Simulation summary

crystal & system & method & remark & result \\
\hline
H-Si(110) surface with each top Si atom singly terminated & etch step (*Si)(*SiH)2Si• + SF6(g) → (*Si)(*SiH)2SiF + SF5(g) (the dangling bond taking F from SF6), lateral cell size: 1.25 nm² & r2SCAN+rVV10 & this method missed its lab check on barriers; semilocal DFT tends to lower or remove radicals' barriers & activation energy from the adsorbed state 0.31 eV; transition state energy E_TS referenced to the free reactants 0.13 eV; energy barrier for the back reaction from the adsorbed product complex 1.93 eV; overall activation energy (maximum energy rise from any state to any later state, desorption included) 0.31 eV \\
α-cristobalite SiO2(101) surface with a single-silanol density of 4.9 nm⁻² & reaction O-H* + CoCp(CO)2 → O-Co(CO)2* + CpH (first ligand exchange), 1.63 nm² simulation cell & ωB97M-V//r2SCAN+rVV10 & r2SCAN+rVV10 missed its lab check on barriers; a spin crossing wasn't calculated & activation energy from the adsorbed state 1.84 eV; relative energy of the transition state (zero = separated reactants) 1.09 eV; reverse barrier height with respect to the products in their adsorbed state 0.61 eV; overall activation energy, largest rise from any state to a later one, with desorption included 1.84 eV \\
β-phase Si3N4(0001) with surface group densities of 6.0 nm⁻² (NH2) and 6.0 nm⁻² (NH) & reaction N-SiH2(NHtBu)* + NH2 → N-SiH2(NH2)* + NHtBu (ligand's substitution by a radical; following N-H* + SiH2(NHtBu)2 → N-SiH2(NHtBu)* + tBuNH2; the grafted Si is bonded to one NH of the surface), 1.50 nm² simulation cell & HSE06-D3(BJ)//r2SCAN+rVV10 with a ωB97M-V cluster correction & not checked against measurements; a barrierless path may exist & activation energy from the start of the reaction path 0.17 eV; relative energy of the transition state (zero = separated reactants) -0.07 eV; reverse barrier height with respect to the products in their adsorbed state 0.52 eV; overall activation energy, largest rise from any state to a later one, with desorption included 0.38 eV \\
otherwise clean germanium (001)-(2×1) surface & reaction GeH2* → GeH* + H* (decomposition of an adsorbed fragment; the group's H moves to a surface Ge atom that is bonded to its site) bridging neighbouring atoms of two dimers in one row (Ge and Ge), 2.56 nm² simulation cell & r2SCAN+rVV10 & this method missed its lab check on barriers; other bonds change too; the surface rearranged as it relaxed & ΔE‡ 0.42 eV; ΔE‡_rev 0.89 eV \\